Calculated properties

According to LAK ΔSCF on r2SCAN geometries, a Ta atom (bonded to 1 O at 1.90 Å and 5 N at 2.11 to 2.29 Å; in the electrode's outer plane) in a stack of non-crystalline Al2O3 confined between the (001) faces of two TaN electrodes (remark: atoms' shifts narrowly missed their lab check; one small model of the interface; the stack has a lower, rebuilt form) has a Ta 4f BE shift vs. TaF5(g) (solid from EF, gas from E_vac) of -10.81 eV and a Ta 4f core-level shift relative to the mean binding energy inside the electrode of 0.87 eV.
According to LAK ΔSCF on r2SCAN geometries, a Ta atom (bonded to 6 N at 1.78 to 2.54 Å; bonded to the added N; in the electrode's outer plane) at interstitial N (2.0 Å into the amorphous SiO2 from the electrode's outer plane) in a stack of TaN(001)/amorphous SiO2/TaN(001) with an excess of 4.0 O atoms nm⁻² (remark: atoms' shifts narrowly missed their lab check; one small model of the interface; atoms move off their sites) has a Ta 4f BE shift vs. TaF5(g) (solid from EF, gas from E_vac) of -11.51 eV and a Ta 4f BE shift vs. the mean BE inside the defect-free electrode of 0.22 eV.
At the LAK ΔSCF on r2SCAN geometries level, a Ta atom (bonded to 5 N at 1.97 to 2.53 Å; 2.0 Å from the defect's centre; in the electrode's outer plane) at an O vacancy (2.0 Å into the monoclinic HfO2(001) from the electrode's outer plane) in a stack of monoclinic-phase HfO2(001) capacitor with TaN(001) electrodes (remark: atoms' shifts narrowly missed their lab check; one small model of the interface; the stack has a lower, rebuilt form; atoms move off their sites) shows a Ta 4f BE shift vs. TaF5(g) (solid from EF, gas from E_vac) of -11.51 eV and a Ta 4f BE shift vs. the mean BE inside the defect-free electrode of 0.35 eV.